GGA-PBEsol run on Bi_4 on hydroxylated m-HfO2(-111) (2.3 terminal and 2.3 bridging OH groups per nm²), unreacted with the surface (remark: the same calculation in r2SCAN+rVV10 missed its lab check; the flat form isn't level) finished: energy of the heaped or upright form less the flat-lying form = -0.99 eV
r2SCAN+rVV10 run on cluster of 4 Nb atoms on a MoTe2 monolayer, unreacted with the surface (remark: this method missed its lab check) finished: energy of the heaped or upright form less the flat-lying form = -0.50 eV
r2SCAN+rVV10 run on Bi_4 cluster on β-Si3N4(10-10) with 4.5 NH2 and 4.5 NH groups per nm², unreacted with the surface (remark: this method missed its lab check) finished: energy of the heaped or upright form less the flat-lying form = -1.21 eV
HSE06+D3(BJ)//r2SCAN+rVV10 run on a 4-atom Co cluster on bare monoclinic ZrO2(-111), unreacted with the surface (remark: the same calculation in r2SCAN+rVV10 missed its lab check) finished: energy of the heaped or upright form less the flat-lying form = 0.54 eV
rev-vdW-DF2 run on adsorbed Sn3 cluster on otherwise adsorbate-free wurtzite ZnO(10-10), unreacted with the surface (remark: the same calculation in r2SCAN+rVV10 missed its lab check) finished: energy of the heaped or upright form less the flat-lying form = 1.48 eV
rev-vdW-DF2 run on cluster of 5 Pd atoms on a MoSe2 monolayer, unreacted with the surface (remark: the same calculation in r2SCAN+rVV10 missed its lab check) finished: energy of the heaped or upright form less the flat-lying form = -0.25 eV
HSE06+D3(BJ)//r2SCAN+rVV10 run on In4 on S-deficient monolayer MoS2 (freestanding, one S vacancy per 16 top S sites), unreacted with the surface (remark: the same calculation in r2SCAN+rVV10 missed its lab check; the flat form isn't level) finished: energy of the heaped or upright form less the flat-lying form = 0.37 eV
HSE06+D3(BJ)//r2SCAN+rVV10 run on a 6-atom Mg cluster on bare InP(110), unreacted with the surface (remark: the same calculation in r2SCAN+rVV10 missed its lab check; a larger cell may hold a lower, longer shape; the flat form isn't level) finished: energy of the heaped or upright form less the flat-lying form = 0.55 eV
r2SCAN+rVV10 run on Re_4/GaN(10-10) (clean surface), unreacted with the surface (remark: this method missed its lab check) finished: energy of the heaped or upright form less the flat-lying form = 0.79 eV
RPBE run on 3-atom Ni cluster on θ-TaN(0001) with a full layer of NH in the sites of the next N, unreacted with the surface (remark: the same calculation in r2SCAN+rVV10 missed its lab check; rests on an intact structure that is metastable against reacting with the surface; an idealized termination) finished: energy of the heaped or upright form less the flat-lying form = 0.95 eV
RPBE run on 4-atom Sn cluster on the clean TiSi2 (C54) (001) surface, unreacted with the surface (remark: the same calculation in r2SCAN+rVV10 missed its lab check; the thin slab distorts; the surface is metastable, as it has a lower form) finished: energy of the heaped or upright form less the flat-lying form = 1.06 eV
r2SCAN+rVV10 run on Al_4/TiC(100) (clean surface), unreacted with the surface (remark: this method missed its lab check) finished: energy of the heaped or upright form less the flat-lying form = 1.72 eV
GGA-PBEsol run on 4-atom indium cluster on oxygen-covered Mo(110) (1/2 monolayer, three-fold hollows, 2×1), unreacted with the surface (remark: the same calculation in r2SCAN+rVV10 missed its lab check) finished: energy of the heaped or upright form less the flat-lying form = 0.51 eV
r2SCAN+rVV10 run on 4-atom Sb cluster supported on H-covered Ru(0001) (one full layer of H, all in fcc hollows), unreacted with the surface (remark: this method missed its lab check) finished: energy of the heaped or upright form less the flat-lying form = 1.83 eV
r2SCAN+rVV10 run on a 3-atom Nb cluster on bare rutile TiO2(110), unreacted with the surface (remark: this method missed its lab check; rests on an intact structure that is metastable against reacting with the surface; depends on the slab's thickness) finished: energy of the heaped or upright form less the flat-lying form = 1.48 eV
r2SCAN+rVV10 run on Zn_5 cluster on TiN(111) with NH at 100% of the next-layer N sites, unreacted with the surface (remark: this method missed its lab check; an idealized termination) finished: energy of the heaped or upright form less the flat-lying form = -0.91 eV